- amorphous SiO2 with 4.1 OH per nm², reaction MoF6 → MoF5* + F* at a full inhibitor layer of acetylacetone (enol) (bound by Hacac → C5H7O2* + H*; 0.7 per nm²), 1.45 nm² cell, gas at 10 Pa: transition-state theory on r²SCAN+rVV10 (remark: not checked against measurements; from a constrained structure, not a true saddle; one patch of a glass that a learned potential made; the slab has a lower form; with estimated vibrations) log10(A / s⁻¹) for the reaction from the adsorbed state at 400 °C 12.4, log10 of the first-order rate constant for reaction of the adsorbed species, in s⁻¹, at 400 °C 6.4
- an isolated pair of neutral V and As atoms, lowest electronic state found, head-on collision, by centre-of-mass energy: scalar-relativistic ωB97M-V (remark: not checked against measurements) minimum interatomic separation R_min in a collision at 1000 eV 0.537 Å, minimum interatomic separation R_min in a collision at 3000 eV 0.3777 Å
- H/Si(110) (H-capped everywhere but the reacting site), band of the antisymmetric stretch of H bonded to two Si (one mode per cell) at the reacting site after the step SiH3* → SiH* + H2(g) (at two bonded surface atoms (Si-SiH3 and Si-H)), A_cell = 1.3 nm²: GGA-PBEsol (remark: not checked against measurements; the product may have lower forms; rough, from few k-points) I_IR per cell (in-plane, x + y) 2200 km/mol
- intermediate in the aqueous cleavage of the Ga-P bond of GaCl2(H2O)-PH2 (a cluster model of GaP) by water, 3 further explicit waters, in pure water, hydrolysis; at this point: with the bond whole and no new group other than water on the metal: ωB97M-V/SMD//B3LYP-D4 Wiberg bond order between the central Ga and the leaving P 0.49, IAO partial charge of the central Ga 0.91 e, IAO charge on the leaving P 0.25 e
- the reaction NH3* + F* → NH2* + HF* on Ru/Si-terminated CsCl-type RuSi(110): rev-vdW-DF2 (remark: this method missed its lab check) activation barrier from reactants adsorbed at infinite separation 1.47 eV
- gas-phase oxidative addition CoCp(CO) + HCl → CoHCpCl(CO): collision-limit rate theory on ωB97M-V//ωB97X-D3(BJ) (remark: this method missed its lab check on rates; no saddle was found, and the real rate may be far lower; a species has a lower, rearranged form; one step's saddle wasn't found in DFT; needs a change of spin, so may be far slower; may be far slower at low pressure) decadic logarithm of an upper limit on the high-pressure rate constant k_∞ (cm³ molecule⁻¹ s⁻¹) on the singlet potential energy surface at 100 °C -9.4, decadic logarithm of an upper limit on the high-pressure rate constant k_∞ (cm³ molecule⁻¹ s⁻¹) on the singlet potential energy surface at 200 °C -9.6, decadic logarithm of an upper limit on the high-pressure rate constant k_∞ (cm³ molecule⁻¹ s⁻¹) on the singlet potential energy surface at 300 °C -10.0, decadic logarithm of an upper limit on the high-pressure rate constant k_∞ (cm³ molecule⁻¹ s⁻¹) on the singlet potential energy surface at 400 °C -10.5
- CH₃CHNHCH₃* → CH₃CNHCH₃* + H* on Ru(0001): rev-vdW-DF2 TS C···H distance (bond cleavage) 1.60 Å, abs(ν_imag) at the TS, rigid slab 789 cm⁻¹, net QTAIM charge on the adsorbate in the transition state -0.22 e, zero-point energy correction to the forward activation energy -0.13 eV
- cubic InAs (F4̄3m), C_As defect, charge state -1, free-carrier scattering neglected, defect concentration 1 × 10²⁰ cm⁻³: HSE06 (partly with r²SCAN force constants) + T-matrix and Boltzmann transport (remark: the same calculation in r2SCAN missed its lab check on dopants that give free carriers; the defect's scattering is probably a little low) ⟨τ_ph-def⁻¹⟩ at 0.5 THz (IFC perturbation only) 0.017 ns⁻¹, ⟨τ_ph-def⁻¹⟩ at 1 THz (IFC perturbation only) 0.68 ns⁻¹, ⟨τ_ph-def⁻¹⟩ at 1.5 THz (IFC perturbation only) 15 ns⁻¹, ⟨τ_ph-def⁻¹⟩ at 2 THz (IFC perturbation only) 66 ns⁻¹
- Y substituted at the Ta position in non-crystalline TaN, average over sites: RPBE on r²SCAN geometries (remark: not checked against measurements; a learned potential made the glass) substitution energy relative to bulk Y and bulk Ta -0.45 eV
- bare MgO(100), reaction Mg* + Ga(CH3)3(g) → [1 Ga in Mg's place, with 1 CH3 adsorbed]* + Mg(CH3)2(g) at a top Mg atom (originally bonded to 5 O), 1.41 nm² cell: RPBE//r²SCAN+rVV10 (remark: not checked against measurements) energy of reaction for the conversion 2.85 eV
- aqueous cleavage of the Si-Si bond of SiH-Si under the dimer of a nine-atom cage cut from Si(100) and capped with H (a cluster model of silicon) by water, microsolvated by 3 additional waters, in pure water, direct adduct-free channel: PBE0-D3(BJ)/SMD//B3LYP-D4 (remark: this method missed its lab check) Δ‡G at 25 °C (greatest increase from the reactants or any preceding local minimum) 127.3 kJ mol⁻¹, log10 of the per-bond transition state theory rate in s⁻¹ at 25 °C in pure H2O -9.5
- ZB InP, P_In defect, charge 0, atom: P with 3 P at 2.24 Å, part of the defect: r²SCAN ΔSCF (remark: such values missed their lab check, which had only other elements; one k-point can split like atoms by about 0.3 eV) P 2p BE shift vs. pristine crystal 1.70 eV, initial-state contribution to the P 2p core-level shift relative to the perfect crystal 1.54 eV, core-hole screening component of the phosphorus 2p XPS chemical shift vs. the defect-free crystal 0.16 eV
- gas-phase dissociative ionization e⁻ + Mo(MeCp)2 → Mo(MeCp) + MeCp⁺ + 2 e⁻: ωB97M-V//ωB97X-D3(BJ) (remark: not checked against measurements; a ground state's spin is unsure) 0 K thermochemical threshold energy 13.50 eV
- layered hexagonal (held flat) Al0.83Sc0.17N with compensating vacancies on 2.08% of the cation sites and compensating vacancies on 2.08% of the N sites, fully relaxed Al₃₉Sc₈N₄₇ supercell, one special quasi-random structure: GGA-PBEsol (remark: not checked against measurements) energy relative to the wurtzite phase 81.3 meV per formula unit
- gas-phase reaction Zr(CH3O)(MeCp)2(CH3) → Zr(cyclo[C(CH2)CHCHCHCH])(MeCp)(CH3) + CH3OH: r²SCAN+rVV10//PBE0-D3(BJ) (remark: not checked against measurements) enthalpy of reaction at 298 K 228.2 kJ mol⁻¹
- the gas-phase dissociative ionization e⁻ + Sr(O2CH)2 → Sr(O2CH)⁺ + O2CH + 2 e⁻: ωB97M-V//ωB97X-D3(BJ) (remark: not checked against measurements) 0 K thermochemical threshold energy 10.78 eV
- Mo(CH2CHCH2)Cp(CO)2 adsorbed on Mo(110) precovered with 4.6 O per nm², lateral cell area: 1.75 nm²: optB88-vdW//rev-vdW-DF2 (remark: the same calculation in rev-vdW-DF2 missed its lab check on clean surfaces; it may split as it lands) coverage-induced change in adsorption energy from the clean surface (positive if weaker) 0.54 eV
- gaseous ZnEt, name: ethylzinc: binary-encounter-Bethe (BEB) theory on Hartree-Fock orbitals with an ωB97M-V threshold (remark: not checked against measurements) maximum total electron-impact ionization cross section 9.11 Å², electron energy at the peak of the ionisation cross section 70 eV
- the reaction cyclo[CH(SiI3)CHCHCHCH]* → cyclo[CH(SiI2)CHCHCHCH]* + I* on Si-terminated NbSi2(10-12): rev-vdW-DF2 (remark: the surface itself rearranges; the barrier may be too low, as DFT didn't follow the whole path) TS Si···I distance (bond cleavage) 3.04 Å, abs(ν_imag) at the TS, rigid slab 18 cm⁻¹, net QTAIM charge on the adsorbate in the transition state -1.46 e, zero-point energy correction to the forward activation energy -0.02 eV
- removal of one oxygen atom from an isolated MoOF molecule to leave MoF: B2GP-PLYP-D3(BJ)//ωB97X-D3(BJ) (remark: not checked against measurements) bond dissociation energy at 0 K 6.67 eV
- hydroxylated monoclinic ZrO2(-111), with 4.5 bridging OH per nm², reaction O-H* + HfCp2Cl2 → O-Hf(C5H5)Cl2* + CpH (HfCp2Cl2 = dichlorobis(cyclopentadienyl)hafnium), 1.33 nm² cell, gas at 10 Pa: transition-state theory on ωB97M-V//r²SCAN+rVV10 (remark: r2SCAN+rVV10 missed its lab check on sticking probabilities; a higher saddle may lie on the way; a lower path may exist; other bonds change too; with estimated vibrations) log k_b (base 10, backward reaction, s⁻¹) at 250 °C 7.4, log10 γ (γ = reaction probability per collision) at 250 °C -3.4
- hydroxylated α-Al₂O₃(0001) surface with 15.3 bridging OH groups per nm², surface O atom (bonded to H and Al, and to Al of the adsorbate; donating 2 H bonds to O; 0.2 Å above the adsorbate-free surface's top heavy atom) beside the adsorbed product of the step (O)2AlMe* + H2O → (O)2Al(OH)* + CH4 (earlier: AlMe3 monomer binds at O-H and loses Me as CH4, then the grafted group loses Me as CH4 to another O-H), coverage 0.73 × 10¹⁴ cm⁻²: r²SCAN ΔSCF on r²SCAN+rVV10 geometries (remark: its lab check passed, but had no case like this; the product may have lower forms) O 1s binding energy (referenced to the vacuum level of the adsorbate-free surface, calibrated to one measured line) 536.40 eV, O 1s BE shift from the substrate signal 2.16 eV, ΔBE_initial(O 1s) vs. substrate peak 1.43 eV, final-state component of the O 1s CLS (referenced to the substrate line) 0.73 eV
- 4H-SiC, Taᵢ defect, ground-state structure at each charge state q: HSE06 (remark: not checked against measurements) formation enthalpy change ΔH_f of the defect (q = +2, E_F = E_VBM) at -1.5% hydrostatic volumetric strain 395 meV, formation enthalpy change ΔH_f of the defect (q = +2, E_F = E_VBM) at +1.5% hydrostatic volumetric strain -381 meV, strain-induced shift in formation energy under -2% in-plane biaxial strain on (001), q = +2, E_F = E_VBM 964 meV, strain-induced shift in formation energy under +2% in-plane biaxial strain on (001), q = +2, E_F = E_VBM -661 meV, formation energy at -1% strain under [100] uniaxial stress relative to the unstrained crystal, charge state +2, energetically most favourable orientation, Fermi level at the valence band maximum 287 meV, formation energy at +1% strain under [100] uniaxial stress relative to the unstrained crystal, charge state +2, energetically most favourable orientation, Fermi level at the valence band maximum -110 meV
- gas-phase reaction ZrCp2Cl2 → ZrCp2Cl + Cl: ωB97M(2)//PBE0-D3(BJ) (remark: not checked against measurements) enthalpy of reaction at 298 K 428.0 kJ mol⁻¹
- gadolinium- and gallium-doped Pca2_1 Hf₀.₅Zr₀.₅O₂ with the two dopants on 3.12% and 3.12% of the cation sites respectively and 1.56% of the O sites vacant for charge compensation, fully relaxed, one Hf₁₅Zr₁₅GdGaO₆₃ special quasirandom structure (SQS), single-domain, x_1 along the long axis and x_3 along P, with P referenced to fluorite: GGA-PBEsol (remark: not checked against measurements) elastic stiffness coefficient c11 (Voigt notation) 345 GPa, elastic stiffness coefficient c22 (Voigt notation) 380 GPa, elastic stiffness coefficient c33 (Voigt notation) 375 GPa, elastic stiffness coefficient c23 (Voigt notation) 130 GPa, elastic stiffness coefficient c13 (Voigt notation) 112 GPa, elastic stiffness coefficient c12 (Voigt notation) 145 GPa
- disordered RuO₂ on Ru(0001) with an OH density of 3.8 nm⁻² (ruthenium native-oxide model), tricarbonyl(trimethylenemethane)ruthenium adsorbed on a full inhibitor layer of aniline (bound by aniline + OH* → C6H6N* + H2O; 3.8 per nm²), slab cell with a surface area of 1.57 nm²: transition-state theory on r²SCAN+rVV10 (remark: not checked against measurements; one patch of a glass that a learned potential made; with estimated vibrations) log10 of the first-order rate constant for molecular desorption in s⁻¹ at 150 °C 12.5
- a-GaZnO (Ga:Zn = 1:2), Zn atom (neighbours O at 1.94, 1.99 and 2.01 Å; H at 1.69 Å; nearest metal Zn at 2.59 Å; 1.69 Å from the defect) at interstitial H (charge -1; as H on metal; nearest metals Zn at 1.7 Å, Zn at 1.7 Å, Zn at 2.6 Å, Ga at 2.6 Å and Zn at 3.4 Å): HSE06 ΔSCF on r²SCAN geometries (remark: not checked against measurements; a learned potential made the glass; usually not the lowest form at this charge; without the cell's charged background, about 0.2 eV higher per unit of positive charge) Zn 2p core-level binding energy shift relative to the Zn average in the defect-free film -0.41 eV
- reaction Cu(cod)* → Cu(cyclo[CH2CH2CHCHCH2CHCHCH])* + H* on Cu(111), cod: 1,5-cyclooctadiene: harmonic transition-state theory on optB88-vdW//rev-vdW-DF2 (remark: the same calculation in rev-vdW-DF2 missed its lab check on barriers; the barrier may be too low, as DFT didn't follow the whole path) log10(k_f/s⁻¹) at 200 °C -0.4, log10(k_f/s⁻¹) at 300 °C 1.9, log10(k_f/s⁻¹) at 400 °C 3.6, log10 k_b (s⁻¹ per site, unit coverages) at 300 °C 8.5
- NiAl (Pm-3m), free-standing 1.29 nm thick (100) film, 9 atomic layers, both faces Al-terminated, 300 K, current along [010], by projection on atomic spheres: r²SCAN ballistic conductance projected onto layer 1 from the top (Al), normalised to the total 3.7 %, ballistic conductance projected onto layer 2 from the top (Ni), normalised to the total 22.8 %, ballistic conductance projected onto layer 3 from the top (Al), normalised to the total 2.0 %, ballistic conductance projected onto layer 4 from the top (Ni), normalised to the total 20.5 %, ballistic conductance projected onto layer 5 from the top (Al), normalised to the total 1.9 %
- wurtzite GaN with zirconium substituted on 18.8% of cation sites and a compensating cation-vacancy concentration of 6.25% of cation sites, zero stress, single Ga₃₆Zr₉N₄₈ SQS, lowest-energy unconstrained switching path found, 48 f.u. reversed: LDA (remark: not checked against measurements) polarisation switching barrier 79.5 meV per formula unit
- gas-phase dissociation Pt(CO)2(CNMe)⁻ → Pt(CO)(CNMe)⁻ + CO, CNMe: methyl isocyanide: ωB97M-V//ωB97X-D3(BJ) (remark: not checked against measurements) dissociation energy at 0 K 0.92 eV
- reaction MoCl₂(OH)(g) + e⁻ → MoCl₂(g) + OH⁺(g) + 2e⁻: B2GP-PLYP-D3(BJ)//ωB97X-D3(BJ) (remark: not checked against measurements) 0 K thermochemical threshold energy 17.25 eV